Calculated properties

Crystal; Symmetry; Case; Theory; Formation energy [eV per atom]
Mg2ZnSiO5; Cmme; -; DFT-PBE; -2.4
CuSnO2; P4mm; two-dimensional structure, thickness 1 layer; r2SCAN+D3(BJ); -0.9